Computed values

shorted thin-film capacitor of wurtzite-structured AlN(0001) with Ti-terminated TiN(111) as top and bottom electrodes, 8 cation layers thick, rock-salt TiN strained to match the film, abrupt interfaces, single domain; PBEsol in Quantum ESPRESSO on r2SCAN+rVV10 geometries (remark: not checked against measurements; sensitive to spin); out-of-plane electric field in the film (negative when opposite to the polarization): 1.6 MV/cm
β-silicon nitride, complex formed by a C-for-N substitution and a Ge-for-Si substitution, defect charge +1, at the N position coordinated by 3 silicon atoms at 1.73 Å; r2SCAN meta-GGA; Bader charge of one N atom 3.7 Å from the defect center: -2.34 e; Bader charge of one N atom 4.3 Å from the defect center: -2.32 e; Bader charge of one N atom 4.8 Å from the defect center: -2.33 e; Bader charge of one N atom 5.0 Å from the defect center: -2.33 e
methylated amorphous SiO2 (a model of SiOCH), with 2.8 Si-CH3 and 1.4 OH per nm², TiBr4 adsorbed, 1.45 nm² cell; transition-state theory on HSE06-D3(BJ)//r2SCAN+rVV10 (remark: not checked against measurements; one patch of a glass that a learned potential made; the slab may have a lower form); molecular desorption activation energy from the local Arrhenius slope at 250 °C: 0.65 eV; decadic logarithm of the molecular desorption rate constant in s⁻¹ at 150 °C: 9.7; decadic logarithm of the molecular desorption rate constant in s⁻¹ at 250 °C: 11.2; decadic logarithm of the molecular desorption rate constant in s⁻¹ at 350 °C: 12.2; decadic logarithm of the molecular desorption rate constant in s⁻¹ at 450 °C: 12.9
PSG with a 1:8 P:Si atomic ratio (modeled as Si32P4O74), one NH3 molecule, most favorable site in one cell, center to nearest glass atom 2.05 Å before insertion, shortest contact after insertion 1.99 Å for N–Si, no thermal motion; r2SCAN+rVV10 (remark: the glass is a bond-switching model); harmonic wavenumber ν̃ of the highest-frequency guest mode in a rigid glass matrix: 3500 cm-1; 2nd largest harmonic wavenumber of the guest species with the host immobilized: 3480 cm-1; 3rd highest harmonic eigenfrequency of the guest with the glass immobilised: 3380 cm-1; 4th highest harmonic eigenfrequency of the guest with the glass immobilised: 1620 cm-1; 5th highest harmonic eigenfrequency of the guest with the glass immobilised: 1580 cm-1; 6th highest harmonic eigenfrequency of the guest with the glass immobilised: 1370 cm-1
a-InGaZnO (In:Ga:Zn = 2:1:3), In atom (neighbours O at 2.03, 2.17, 2.17, 2.22, 2.24 and 2.39 Å; nearest metal Zn at 2.89 Å), melt-quench model no. 2, without defects; r2SCAN ΔSCF (remark: not checked against measurements; a learned potential made the glass); In 3d BE shift vs. mean In BE of the defect-free film: 0.28 eV
CH4* → CH3* + H* over Mo(110) with a CH3 precoverage of 7.1 per nm², surface cell area 1.12 nm²; optB88-vdW//rev-vdW-DF2 (remark: not checked against measurements); reaction energy relative to isolated adsorbed species, without coadsorbate interactions: 0.12 eV
isolated system of one neutral manganese atom and one neutral tellurium atom, lowest state found, V(r)/(Z_1Z_2e²/4πε_0r); scalar-relativistic r2SCAN (remark: not checked against measurements); screening function χ at an internuclear separation of 1.3 Å: 0.00320; screening function χ at an internuclear separation of 1.4 Å: 0.00224; screening function χ at an internuclear separation of 1.5 Å: 0.00153; screening function χ at an internuclear separation of 1.6 Å: 0.000974; screening function χ at an internuclear separation of 1.8 Å: 0.000267; screening function χ at an internuclear separation of 2 Å: -0.000106
amorphous MgSiO3, reaction Si-O + NH3 → Si-NH2 + H-O of one molecule with one Si-O bond, at one 1.62 Å bond picked as typical, with the attacked Si bonded to 4 O, and the leaving O to 1 Si and 3 Mg at angles of 80°, 128° and 139° to the bond; rev-vdW-DF2 on r2SCAN+rVV10 geometries (remark: barely checked against measurements; a learned potential made the glass; other bonds change too; probably about 0.2 eV too low, to judge by coupled cluster on molecules; the search is unsure in glasses with a metal; the highest of 3 saddles; includes the molecule's move from another atom, where it may react more easily); energy barrier relative to the most stable pre-reaction complex at the bond: 1.53 eV
GeSi3 in P-4m2, no. 115, Ta interstitial, alloy with ordered site occupancies; HSE06 hybrid DFT (remark: a lower state may be missing; this method missed its lab check); lower limit of the stable charge states: 0.00 e
zinc-blende ZnSe in F-43m, Au on Zn's site; DD-RSH-CAM; Au–Se nearest-neighbour bond length for charge +1: 2.49 Å; Δr(Au) from the lattice site, q = +1: 0.24 Å; Au–Se nearest-neighbour bond length for charge 0: 2.54 Å; Δr(Au) from the lattice site, q = 0: 0.08 Å; Au–Se nearest-neighbour bond length for charge -1: 2.48 Å; Δr(Au) from the lattice site, q = -1: 0.37 Å
uncovered Rh(111) surface, reaction TiCl4 → TiCl3* + Cl* (dissociative adsorption), 0.99 nm² surface cell; r2SCAN+rVV10 (remark: r2SCAN+rVV10's magnetism here may be an artefact); Bader charge on the reacting Ti atom in the transition state: 1.79 e; Bader charge on the reacting Cl atom in the transition state: -0.48 e
Zn-Hf co-doped wurtzite Al0.67Sc0.33N with 2.08% Zn and 2.08% Hf on the cation sites, zero pressure, one Al30Sc16HfZnN48 SQS; r2SCAN+rVV10; crystal volume per cation-sublattice site: 23.23 Å3; unit-cell c/a ratio: 1.525; ⟨u⟩: 0.3965